Simulation summary

Compound & Space group & System & Functional & Remark & Result \\
\hline
Zn2AuBaGe & I4mm, No. 107 & In substitutional on Au, 1 out of 5 & hybrid DFT (HSE06) & - & substitution energy 0.49 eV \\
Ga6S6TeSe2 & C2/m, No. 12 & - & DFT (LDA) & - & density of states within about 0.4 eV of the Fermi level 0.231 states/eV per atom \\
NaLiCa2In2F12 & P3 & - & SevenNet-l3i5 (machine-learned potential) & - & volume 11.8 Å³/atom \\
Mg2Pb4Se5I & P3m1 & far pair & TM & doubtful: it includes the strain energy of another functional's geometry & interaction energy of the pair (negative for attraction) 0.628 eV \\
RuFe2Cr12 & I4/m, No. 87 & - & PET-OMat-S (machine-learned potential) & - & volume 11.6 Å³/atom \\
InHf5 & P-62m, No. 189 & (10-10) slab, t_film = 14.1 Å & hybrid DFT (HSE06) & - & theoretical band gap 0.00 eV \\
ordered Ag2S0.5Se0.5 & P4mm, No. 99 & Pb substitutional on Ag, 1 out of 16 & r2SCAN0 & doubtful: the run may have ended in a false, metastable or unconverged electronic or spin state & net spin moment of the cell 0.000 μB; largest spin moment on one atom 0.000 μB \\
NiY2F8 & C2/m, No. 12 & (110) slab, t_film = 11.0 Å & DFT (r2SCAN) & - & largest spin moment on one atom 1.751 μB \\
GaCo3Mg2 & R-3m, No. 166 & neutral Ga on the Co site, 24-atom cell, chemical potentials of the pure elements & PET-OMat-S (machine-learned potential) & - & formation energy -0.41 eV \\
CaZn3Ga & I4mm & Hg substituting for Ga, 1 in 5 & SOGGA & doubtful: it includes the strain energy of another functional's geometry & substitution energy 0.26 eV \\
Ga2SiS & I-42d, No. 122 & - & vdW-DF2 & - & formation energy -0.35 eV/atom \\
AcKSeTe & R3m, No. 160 & Bi substitutional on Se, 1 out of 7 & hybrid DFT (HSE06) & - & theoretical widest gap near the Fermi level 1.149 eV; theoretical gap between filled and empty levels 0.830 eV; net spin moment of the cell 1 μB; largest spin moment on one atom 0.356 μB \\
LaRhGe & C2/m & (010) surface, 8.8 Å film & DFT (r2SCAN) & - & surface energy 1.40 J/m2 \\
ZnNa2SiSe4 & I-4, No. 82 & - & vdW-DF3-opt1 & doubtful: it includes the strain energy of another functional's geometry & formation energy -0.79 eV/atom \\
H3OBr & R3m, No. 160 & Cl substitutional on O, 1 out of 9 & r2SCAN+D3(BJ) & doubtful & lattice constant c 9.317 Å \\
Sr3NiAg & P-1 & neutral B interstitial, 30-atom cell & DFT (r2SCAN) & - & largest shift of a host atom 1.529 Å \\
IrCo4 & I4/m & (101) surface, 8.9 Å film & DFT (PBEsol) & - & surface energy 2.89 J/m2 \\
SnZnSc & Pnma, No. 62 & neutral vacancy on the Zn sublattice, 24-atom cell, chemical potentials of the pure elements & DFT (r2SCAN) & - & formation energy 0.20 eV \\
Nb2FeO6 & C2/m, No. 12 & - & LDA+U & - & net magnetic moment 0.44 μB/atom \\
Pb3MgS3Se & Cm, No. 8 & (010) slab, t_film = 8.2 Å & DFT (PBEsol) & - & ionization energy 4.74 eV \\
Au2BrI & - & Cl substituting for I in a sheet, 1 in 9 & hybrid DFT (HSE06) & doubtful & ionization energy 5.55 eV \\
WVO5 & P4/n, No. 85 & - & DFT (r2SCAN) & - & theoretical band gap 0.85 eV \\
AuNiSb & F-43m & (110) surface, 8.5 Å film & MS-B86bl & doubtful: it includes the strain energy of another functional's geometry & surface energy 0.91 J/m2 \\
PtHf2Se3Te3 & - & 2D slab & DFT (LDA) & - & ionization energy 5.14 eV \\
Zr6GeSb2 & P31m, No. 157 & neutral Zr on the Sb site, 27-atom cell, chemical potentials of the pure elements & r2SCAN+SOC & doubtful: it includes the strain energy of another functional's geometry & formation energy 3.96 eV \\
FeTlBr4 & Pnna, No. 52 & (001) slab, t_film = 15.2 Å & DFT (r2SCAN) & not the ground state & largest spin moment on one atom 3.857 μB \\
Ga2V3 & - & thin film exposing the (100) face, t ≈ 10 Å, outermost Ga atoms replaced with In & hybrid DFT (HSE06) & - & density of states within about 0.2 eV of the Fermi level 0.508 states/eV per atom \\
ε-TiO & - & Cr substitutional on Ti (3-fold site), 1 out of 18 & hybrid DFT (HSE06) & doubtful: differences from other cells or methods may come from unequal k-meshes, smearings or other settings & largest spin moment on one atom 2.867 μB \\
Sn5Ge2Si9 & P1 & neutral Sn vacancy (site 5 of 5), 32-atom cell, from the pure elements & DFT (r2SCAN) & - & formation energy 1.14 eV \\
tetragonal YNbO4 & I41/a & (101) surface, 9.3 Å film & hybrid DFT (HSE06) & - & electron affinity 1.20 eV \\
Ga3PAsSb & Cmc21, No. 36 & - & SevenNet-0 (machine-learned potential) & - & shear modulus (Hill average) 22.25 GPa; Young's modulus (Hill average) 58.77 GPa; Poisson's ratio (Hill average) 0.321; Vickers hardness (empirical estimate) 3.359 GPa; longitudinal speed of sound in a polycrystal 4.133 km/s; transverse speed of sound in a polycrystal 2.122 km/s \\
CrLiBr4 & - & neutral Cr on the Li site in a sheet, 36-atom cell, chemical potentials of the pure elements & DFT (LDA) & doubtful: it includes the strain energy of another functional's geometry & formation energy 2.68 eV \\